DFT results

## hafnium zirconate (HfZrO4) (Pc), Mg(Hf)-Ti(Hf) complex, chemically ordered alloy, most stable configuration at every charge state
DFT-HSE06 results
remark: the pair may not be bound; its two charges lie on unlike sites or axes; not checked against measurements
transition level ε(2−/3−) measured from the VBM: 4.14 eV
pressure coefficient of the (-2/-3) charge transition level with respect to the valence band edge: 22 meV/GPa
rate of change with pressure of EC − ET for the (-2/-3) level: -11 meV/GPa